compound	symmetry	theory	result
CaRuSi	P4/nmm	r2SCAN meta-GGA	Ru quadrupolar coupling magnitude 110 MHz; maximum ruthenium nuclear quadrupole resonance (NQR) frequency 33.0 MHz; principal EFG component Vzz at the Si site 1.15 ×10²¹ V/m²; electric field gradient asymmetry η at the silicon nucleus 0.00
NiAuO2	R-3m	r²SCAN+U	O quadrupolar coupling magnitude 3.83 MHz; maximum oxygen nuclear quadrupole resonance (NQR) frequency 1.15 MHz